- 2H-AlN, Si_Al-V_Al, charge -1, spin 1/2, about C1 symmetry, nucleus: N with 4 Al at 1.88 to 1.90 Å, 2.9 Å from the atom with the most spin: r2SCAN on HSE06 geometries (remark: in a test radical the isotropic part was over 25% off the all-electron value) isotropic ¹⁴N hyperfine coupling a 4.43 MHz, axial ¹⁴N hyperfine coupling b (A∥ = a + 2b) 1.96 MHz